DFT results

DFT (PBE) run on orthorhombic NbVW₂Ge₄Si₄ (space group Pmmm, No. 47), +4.5% shear strain between [010] and [100] finished: average nearest-neighbor distance ⟨dNN⟩ = 2.646 angstrom, shortest bond length from W to its first coordination sphere = 2.651 angstrom, maximum first-shell W–neighbour separation r_max = 2.786 angstrom
DFT (PBE) run on MgZn5Sb4 (space group P-42m), at 1.5 GPa finished: dilatation ΔV/V = -3.206 %
PBE+D3 run on trigonal Bi₆TeSe₅ (space group P3m1, No. 156), -0.5% biaxial strain in the (0001) plane finished: average volume per atom = 30.7 Å³ per atom
CHGNet 0.3.0 (machine-learned potential) run on C11b Cr₂Al (space group I4/mmm, No. 139), +2% uniaxial strain along [110] finished: average volume per atom = 12.6 Å³ per atom
PET-MAD-S 1.6 (machine-learned potential) run on trigonal InGa₄AlSb₆ (space group P3m1, No. 156) finished: bulk modulus B = 48 GPa
DFT (PBEsol) run on rhombohedral InBNP (space group R3m, No. 160) finished: unit cell dimension a = 3.358 angstrom, length of lattice vector c = 16.87 angstrom, volumetric mass density = 5.159 g/cc, average nearest-neighbor distance ⟨dNN⟩ = 1.809 angstrom
r2SCAN+rVV10 run on Sc3BBi (space group Pm-3m) (remark: doubtful: differences from other cells or methods may come from unequal k-meshes, smearings or other settings) finished: polycrystalline longitudinal sound velocity = 5.494 km s⁻¹, polycrystalline shear wave velocity = 3.430 km s⁻¹, θD from the mean sound velocity = 411.9 K
DFT (PBE) run on tetragonal NbMoN₂ (space group P4/mmm, No. 123) (remark: doubtful: it includes the strain energy of another functional's geometry) finished: formation energy = -0.52 eV atom⁻¹